Computed values

Calculations on Re substituting for Sc in rock-salt scandium monoselenide (on 1 of 16 sublattice sites) with DFT-r2SCAN yield a density of states within about 0.4 eV of the Fermi level of 0.559 states/eV per atom.
Calculations on Sc4Si3 in I-43d with r²SCAN+SOC yield a density of states within about 0.4 eV of the Fermi level of 0.459 states/eV per atom.
With DFT-HSE06, we obtain for LaRu₂Ga₃ in P6/mmm, hexagonal a density of states within about 0.4 eV of the Fermi level of 0.573 states/eV per atom.
Calculations on TiNbWN₃ in P3m1, trigonal with DFT-PBEsol yield a density of states within about 0.4 eV of the Fermi level of 0.296 states/eV per atom.
With DFT-PBEsol, we obtain for In₃AsSb₂ in P1, triclinic a density of states within about 0.4 eV of the Fermi level of 0.380 states/eV per atom.
With DFT-r2SCAN, we obtain for Sb substituting for Sn in La₄Sn₃ in I4̄3d, cubic (on 1 of 12 sublattice sites) a density of states within about 0.4 eV of the Fermi level of 0.628 states/eV per atom.
With DFT (LDA), we obtain for RhCo in P3m1 a density of states within about 0.4 eV of the Fermi level of 1.362 states/eV per atom, a spin polarisation near the Fermi level of -10.55 % and a largest spin moment on one atom of 1.786 μB.
With DFT-r2SCAN, we obtain for Ag substituting for Pt in LaPt₄Au₈ in I4/mmm, tetragonal (doped with 25% silver) a density of states within about 0.4 eV of the Fermi level of 0.313 states/eV per atom.